Simulation summary

orthorhombic copper cobalt oxide (CuCoO2) (Pca21); r2SCAN+U; ρ 4.64 g/cm³; energy relative to the most stable decomposition products 243 meV per atom; electronic DOS g(EF) 0.24 per eV per atom
monoclinic iron scandium ruthenium telluride (FeSc2RuTe6) (Pm); r2SCAN+rVV10; ρ 6.54 g/cm³; energy relative to the most stable decomposition products 62 meV per atom; E_coh 4.31 eV/atom; electronic DOS g(EF) 0.10 per eV per atom
HfFe3Co4 (Im-3m); r2SCAN; ρ 9.67 g/cm³; energy relative to the most stable decomposition products 100 meV per atom; E_coh 5.08 eV/atom; electronic DOS g(EF) 0.39 per eV per atom
rhombohedral Ti3B2C2 (R-3m); r2SCAN; ρ 4.74 g/cm³; E_coh 6.98 eV/atom; electronic DOS g(EF) 0.129 per eV per atom
monoclinic manganese tungsten nitride (Mn11W3N14) (C2); r2SCAN; ρ 6.57 g/cm³; energy relative to the most stable decomposition products 12 meV per atom; E_coh 5.11 eV/atom; electronic DOS g(EF) 0.25 per eV per atom
CsSb (P212121); r2SCAN+rVV10; ρ 4.57 g/cm³; energy relative to the most stable decomposition products -36 meV per atom; E_coh 2.41 eV/atom [lab value: density 4.58 g/cm³ (X-ray)]
full-Heusler Fe2TiSi, spin polarization neglected; r2SCAN; ρ 6.93 g/cm³; E_coh 5.20 eV/atom
In2Sn2O5 (P2/c); r2SCAN+rVV10; ρ 6.18 g/cm³; energy relative to the most stable decomposition products 69 meV per atom; E_coh 4.58 eV/atom